DFT results

formula & space group & functional & result \\
\hline
LaCo$_2$Cu & No. 59 & r2SCAN & electrons per atom (filled shells, Cu 3d) 9.7; band centre from the Fermi level (filled shells, Cu 3d) -3.24 eV \\
Sr$_2$N$_2$F & No. 15 & r2SCAN & shear modulus 28.4 GPa; Young's modulus 72.8 GPa; Poisson ratio 0.28; density 4.11 g/cm³; hydrostatic bulk modulus 54.4 GPa; universal anisotropy index 0.32 \\
C18H14N8 & P-1 & r2SCAN+rVV10 & mean Bader charge (C) 0.28 e; mean Bader charge (H) 0.11 e; mean Bader charge (N) -0.84 e \\
Zr$_2$Nb$_3$Ru & No. 194 & r2SCAN & states at the Fermi level 0.60 per eV per atom \\
Ag$_2$ScO$_4$ & No. 15 & r2SCAN & energy above hull 98 meV/atom; cohesive energy 4.40 eV/atom; density 6.67 g/cm³ \\
Sr$_2$YInTe$_5$ & No. 36 & r2SCAN+rVV10 & energy above hull 12 meV/atom; cohesive energy 4.09 eV/atom; density 5.53 g/cm³; formation energy with spin-orbit coupling -1.479 eV/atom \\
Sc$_5$Rh$_2$Al$_4$ & No. 55 & r2SCAN & reflectance (450 nm) 51 %; reflectance (550 nm) 53 %; reflectance (633 nm) 54 %; reflectance (650 nm) 54 % \\
Sr$_4$CaMg$_2$ & No. 166 & r2SCAN & unscreened plasma energy of free electrons 2.68 eV; least unscreened plasma energy over polarisations 2.40 eV; lowest plasmon 8.52 eV; plasmonic quality −ε1/ε2 at 633 nm 1.4; sunlight absorbed by an opaque piece 31 %; daylight through a 10 nm film 57 % \\
NiSnSb & Pmn21 & r2SCAN & bulk modulus 90 GPa \\
ordered YMg$_{0.25}$Zn$_{0.75}$ & No. 47 & r2SCAN & states at the Fermi level per eV per atom of its element (Y 4d) 1.48; states at the Fermi level per eV per atom of its element (Zn 3d) 0.022 \\
RbScP$_2$S$_6$ & No. 43 & r2SCAN+rVV10 shifted to the HSE06 gap & refractive index at long wavelengths 2.09; electronic permittivity 4.35; refractive index at 589 nm 2.18; birefringence at long wavelengths 0.135; birefringence at 589 nm 0.161; Abbe number 14 \\
Th$_2$Pt$_3$CuAl$_4$ & No. 115 & r2SCAN & states at the Fermi level per eV per atom of its element (Th 6d) 1.01; states at the Fermi level per eV per atom of its element (Th 5f) 0.25; states at the Fermi level per eV per atom of its element (Pt 5d) 0.24; states at the Fermi level per eV per atom of its element (Cu 3d) 0.12; states at the Fermi level per eV per atom of its element (Al 3p) 0.49 \\
Sr3Mg4In2 & C2/m & r2SCAN & resistivity times mean free path along worst axis 41.1 ×10⁻¹⁶ Ω m² \\
Ac2MgFeO6 & C2/m & HSE06 & calculated band gap 1.51 eV \\
C19H17NO3 & P-1 & r2SCAN+rVV10 shifted to the HSE06 gap & refractive index at long wavelengths 1.87; electronic permittivity 3.48; refractive index at 589 nm 1.99; birefringence at long wavelengths 0.537; birefringence at 589 nm 0.679; Abbe number 6.3 \\
Co$_{21}$Ge$_2$B$_6$ & No. 225 & r2SCAN & log moment slope with log volume 1.33; hydrostatic bulk modulus 237 GPa \\
C16H18Cl2N2OZn & P-1 & HSE06 & calculated band gap 2.62 eV \\
Mg$_2$HfSnN$_4$ & No. 10 & r2SCAN & electron mass (along a) 0.22 m_e; electron mass (along b) 0.52 m_e; electron mass (normal to the ab plane) 2.0 m_e \\
Ba2Pt6ZnB & R-3m & r2SCAN & interband ε2 (3 eV) 13; interband ε2 (5 eV) 5.8 \\
EuAmZrTiO$_6$ & No. 216 & r2SCAN+U & calculated band gap 0.00 eV \\
Zr$_3$CTe & No. 63 & r2SCAN & absorption of a small sphere in water (400 to 700 nm) 18 μm²/μm³; absorption of a small sphere in water (700 to 1350 nm) 5.4 μm²/μm³ \\
Sn$_3$Sb$_2$Se$_6$ & No. 147 & r2SCAN+rVV10 & electrons per atom (filled shells, Se 4p) 4.5; band centre from the Fermi level (filled shells, Se 4p) -3.79 eV \\
Rb$_2$In$_2$(Te$_4$O$_{10}$)(TeO$_3$)$_2$ & No. 2 & r2SCAN & gap slope with pressure -14.8 meV/GPa; calculated gap slope with log volume 0.44 eV; calculated least direct gap slope with log volume 0.61 eV; hydrostatic bulk modulus 29.8 GPa \\
CaTi$_4$(PO$_4$)$_6$ & No. 148 & r2SCAN & mean Bader basin volume (Ca) 13.3 Å³; mean Bader basin volume (Ti) 6.8 Å³; mean Bader basin volume (P) 2.7 Å³; mean Bader basin volume (O) 15.7 Å³ \\